Simulation summary

tetragonal SnMgCu2S4 [P-42m, #111] was studied in Boltzmann equation in r²SCAN, where its fractional contribution of intermode tunnelling to κ_ph at T = 300 K from the phonon Boltzmann equation in r2SCAN equals 2.45 %, its lattice thermal conductivity anisotropy ratio κ_max/κ_min at 300 K (BTE, r2SCAN) equals 1.09, its worst-direction phonon thermal conductivity k_ph at 300 K (Boltzmann transport, r2SCAN) equals 5.71 W/(m·K), its average phonon linewidth-to-frequency ratio at 300 K from the Boltzmann transport equation with r2SCAN equals 3.12 % and its κ_l,avg (300 K, phonon BTE, r2SCAN) equals 6.04 W/(m·K). Within Boltzmann equation in r²SCAN+rVV10, monoclinic In5TlS6 [P21/m, #11] is found to have a fractional contribution of intermode tunnelling to κ_ph at T = 300 K from the phonon Boltzmann equation in r2SCAN of 33.06 %, a lattice thermal conductivity anisotropy ratio κ_max/κ_min at 300 K (BTE, r2SCAN) of 2.51, a worst-direction phonon thermal conductivity k_ph at 300 K (Boltzmann transport, r2SCAN) of 0.38 W/(m·K), an average phonon linewidth-to-frequency ratio at 300 K from the Boltzmann transport equation with r2SCAN of 7.77 % and a κ_l,avg (300 K, phonon BTE, r2SCAN) of 0.62 W/(m·K).